Ca2PtO4 in Pbam, #55 | DFT-r2SCAN | hole mass along the b-axis 1.5 mₑ | hole effective mass along c 2.1 mₑ | hole effective mass along the a axis 3.6 mₑ
Ba2Te3 in P-1, #2 | r2SCAN+rVV10 | hole effective mass along a direction 14° from [1−11] 0.39 mₑ | hole effective mass along a direction 21° from [11−1] 1.0 mₑ | hole effective mass along a direction 7° from [1−1−1] 3.0 mₑ
HgCd3Te4 in I-42m | r2SCAN+rVV10 | valence-band hole effective mass within the ab plane 0.55 mₑ | hole effective mass along c 0.56 mₑ
AmOF in R-3m, #166 | DFT-r2SCAN | valence-band hole effective mass within the ab plane 9.1 mₑ
Ta3SCl7 in Cm, #8 | r2SCAN+rVV10 | hole mass along the b-axis 5.5 mₑ | hole effective mass along the a axis 8.0 mₑ | out-of-plane hole effective mass (⊥ ab) 16 mₑ
Cs3La2PuS6 in C2/m, #12 | r2SCAN+rVV10 | hole effective mass along the a axis 46 mₑ
At2Br in C2, #5 | r2SCAN+rVV10 | hole mass along the b-axis 1.2 mₑ | m* of holes at 12° from the c-axis 1.3 mₑ | m* of holes at 12° from the normal to (100) 2.4 mₑ
Pr2H2SeS in P-3m1, #164 | DFT-r2SCAN | valence-band hole effective mass within the ab plane 0.24 mₑ | hole effective mass along c 10 mₑ
FeCmO3 in Pnma, #62 | r2SCAN+U | hole mass along the b-axis 4.2 mₑ | hole effective mass along c 5.7 mₑ | hole effective mass along the a axis 7.3 mₑ
scheelite-type SrCrO4 | DFT-r2SCAN | valence-band hole effective mass within the ab plane 3.5 mₑ | hole effective mass along c 6.0 mₑ
CsY2InSe4 in P-6m2, #187 | r2SCAN+rVV10 | valence-band hole effective mass within the ab plane 1.4 mₑ | hole effective mass along c 0.38 mₑ
CdCl2-type NiO2 | r2SCAN+U+rVV10 | valence-band hole effective mass within the ab plane 2.8 mₑ | hole effective mass along c 5.5 mₑ
KTeO2F in P21/c | DFT-r2SCAN | m* of holes at 2° from the normal to (100) 16 mₑ | hole mass along the b-axis 17 mₑ | m* of holes at 2° from the c-axis 31 mₑ
(H3O)VF6 in P-1 | r2SCAN+rVV10 | hole effective mass along a direction 15° from [111] 5.4 mₑ | hole effective mass along a direction 24° from [1−1−1] 13 mₑ
Ag2TeSeS2 in Cmc21 | r2SCAN+rVV10 | hole effective mass along the a axis 0.65 mₑ | hole effective mass along c 1.6 mₑ | hole mass along the b-axis 1.9 mₑ
Cs3NaAg2As2 in Pm, #6 | r2SCAN+rVV10 | effective hole mass along a direction tilted 4° from the normal to the a–b plane 2.8 mₑ | hole mass along the b-axis 3.2 mₑ | hole eff. mass (4° from a) 7.4 mₑ